With PBE0-D3(BJ), we obtain for the gas-phase reaction NiCl2(SMe2) → NiCl2 + Me2S a d_reactant(Ni-S), leaving ligand of 2.313 Å, a Σ(Wiberg-Mayer bond orders) to the leaving ligand of 0.39, a relaxed force constant of the bond that breaks of 90 N/m, an atoms-in-molecules (AIM) charge on the leaving ligand in the reactant of 0.22 e and an electronic dissociation energy with fragments kept at their geometries in the reactant of 133 kJ/mol.
Calculations on the gas-phase reaction Ni(CO)3(SMe2) → Ni(CO)3 + Me2S with PBE0-D3(BJ) yield a d_reactant(Ni-S), leaving ligand of 2.280 Å, a Σ(Wiberg-Mayer bond orders) to the leaving ligand of 0.20, a relaxed force constant of the bond that breaks of 87 N/m, an atoms-in-molecules (AIM) charge on the leaving ligand in the reactant of 0.14 e and an electronic dissociation energy with fragments kept at their geometries in the reactant of 115 kJ/mol.